r²SCAN+rVV10 predicts that F₂OPbSn [C2/m] has a magnetic moment of 0.00 Bohr magnetons per atom.